Simulation summary

carbon [Fd3̄m], substitutional Ag (AgC), charge +2, spin 1/2, about C3v symmetry, nucleus: C with 4 C at 1.53 to 1.56 Å, 2.55 Å from the atom with the most spin, mean of 6 alike; PBEsol on HSE06 geometries; isotropic ¹³C hyperfine coupling a 4.36 MHz; axial ¹³C hyperfine coupling b (A∥ = a + 2b) 1.24 MHz; net spin on the atom (in its Voronoi cell) 0.008 electrons
4H-SiC [P63mc], Ga on Si's site next to interstitial F, 4H polytype, charge -1, spin 1/2, on the hexagonal site of Si, about C1 symmetry, nucleus: C with 4 Si at 1.88 to 1.89 Å, 2.81 Å from the atom with the most spin; HSE06 hybrid DFT (remark: this charge is never the stable one); isotropic ¹³C hyperfine coupling a 22.2 MHz; axial ¹³C hyperfine coupling b (A∥ = a + 2b) 5.60 MHz; net spin on the atom (in its Voronoi cell) 0.052 electrons; net s spin on the atom (in its PAW sphere) 0.004 electrons; net p spin on the atom (in its PAW sphere) 0.029 electrons